Calculated properties

With optB88-vdW, we obtain for orthorhombic Mo4SiCN2 in Pmm2 a calculated band-gap energy of 0.00 eV.

With DFT-LDA, we obtain for trigonal Cd4HgZnSe6 in P3m1 a volume per atom of 26.7 Å³ per atom.

With DFT (r2SCAN), we obtain for trigonal ScGe2GaSe5 in P3m1 (remark: doubtful: it includes the strain energy of another functional's geometry) a ΔE_f of -0.73 eV/atom.

With DFT (r2SCAN), we obtain for tetragonal SrAl2Te4 in P4/nbm (-3% (110) biaxial strain) a lowest zone-centre optic mode frequency (negative when imaginary) of 40.99 cm^-1, a mean electronic dielectric constant ε_∞ of 6.629 and a directionally averaged long-wavelength refractive index of 2.575.

With DFT (r2SCAN), we obtain for Ta5Ru in C2/m (+3% uniaxial strain along [010]) a lowest zone-centre optic mode frequency (negative when imaginary) of 118.2 cm^-1.

With r2SCAN+rVV10, we obtain for monoclinic Rb4RhO4 in C2/m a net magnetic moment μ of 0.33 μB/atom.

Calculations on MgCdHgSe3 in Imm2 with PBEsol+D3(BJ) (remark: doubtful: it includes the strain energy of another functional's geometry) yield a ΔE_f of -0.59 eV/atom.

With r2SCAN+SOC, we obtain for ZrNb3N4 in I4/mmm a volume per atom of 11.0 Å³ per atom.

Calculations on monoclinic CaPbC4N4S4 in C2 with DFT (PBEsol) yield an average electron effective mass of 0.87 m_e.

With DFT (r2SCAN), we obtain for TaFePtPd in I-4m2 (-1% biaxial strain in the (001) plane) an average DOS within approximately ±0.2 eV of the Fermi level of 0.672 states/eV per atom, a mean magnitude of the group velocity on the Fermi surface of 3.029 10⁵ m/s, an electron spin polarization in an energy window around E_F of -57.27 %, a maximum spin magnetic moment on a single atom of 2.600 μ_B, an E_strained − E_unstrained of 3.065 meV/atom and a mean in-plane stress (negative in compression) of -3.466 GPa.

Calculations on tetragonal lanthanum vanadate in P4/nbm (under an applied pressure of 1.5 GPa) with hybrid DFT (HSE06) yield a calculated smallest direct gap of 4.099 eV.

With TM, we obtain for tetragonal CaMgAg4Se8 in I-4 (remark: doubtful: the average over energy may be far from the value at the Fermi level itself, and can even change the other way) an average DOS within approximately ±0.4 eV of the Fermi level of 0.310 states/eV per atom.

With DFT (PBEsol), we obtain for ZnAlNO in Pca21 an average electron effective mass of 0.28 m_e.

Calculations on triclinic I8BrCl3 in P1 ((100) in-plane biaxial strain of -2.25%, no out-of-plane cell relaxation) with HSE06+D3(BJ) yield a lowest zone-centre optic mode frequency (negative when imaginary) of 15.78 cm^-1.

With MACE-MPA-0 (machine-learned potential), we obtain for tetragonal Ir2MnGa in P4/mmm (same cell size and shape as Ir2ZnGa) a lowest zone-centre optic mode frequency (negative when imaginary) of 101.1 cm^-1.

Calculations on PdPtAgGa in I4/mmm (+1% biaxial strain in the (001) plane) with DFT (r2SCAN) yield a lattice strain Δd/d_0 of the (001) planes of -1.374 %.

With DFT (PBEsol), we obtain for tetragonal Rb2HfCl4Br2 in I4/m a volume per atom of 30.6 Å³ per atom.

With BEEF-vdW, we obtain for monoclinic V2MoTe6 in C2/m an average DOS within approximately ±0.4 eV of the Fermi level of 0.555 states/eV per atom.

Calculations on tetragonal ZrMo3C4 in I4/mmm with DFT (PBEsol) yield a volume per atom of 10.7 Å³ per atom.

With DFT (PBEsol), we obtain for hexagonal AuInSn in P6_3mc a calculated band-gap energy of 0.00 eV.

Calculations on CaZnSi2N4 in I-4 with rMGGAC yield a m_h* (harmonic average over directions) of 2.759 m_e.

Calculations on trigonal ZnHfN2 in P3m1 (+1.5% strain applied along the [0001] axis) with DFT (PBEsol) yield a calculated smallest direct gap of 2.447 eV.

With B1WC, we obtain for MnSiO3 in Pmma (on the lattice of CuSiO3) a maximum spin magnetic moment on a single atom of 4.511 μ_B.

With MACE-MPA-0 (machine-learned potential), we obtain for hexagonal ScZrZn4Ga2 in P-6m2 a lowest zone-centre optic mode frequency (negative when imaginary) of 92.59 cm^-1.